{"compound": "CdI2-type HfSe2", "system": "isolated sheet, 4 monolayers", "method": "rev-vdW-DF2", "conduction band minimum below the vacuum level [eV]": 5.30}